{"compound": "InGaZnO4 in the amorphous phase", "system": "In atom (with a share of the trapped electrons; neighbours O at 2.13, 2.19, 2.38 and 2.61 Å; nearest metal Zn at 2.94 Å; 2.87 Å from the defect) at interstitial H (charge -1; as a hydroxyl; nearest metals Ga at 2.4 Å, Ga at 2.6 Å, Zn at 2.9 Å, In at 2.9 Å and Zn at 3.0 Å)", "method": "r²SCAN", "remark": "not checked against measurements; a learned potential made the glass; it may ionize in a larger cell; metals trap two of the electrons, and in HSE06 such forms are almost never as stable as charge +1; includes a lasting rearrangement of the glass; without the cell's charged background, about 0.2 eV higher per unit of positive charge; with the core hole its sign may differ", "In 1s binding energy shift in the initial-state approximation, relative to the In mean in the pristine film [eV]": 0.31, "initial-state In 1s core-level shift (CLS) from the same atom's binding energy in the pristine structure [eV]": 0.05}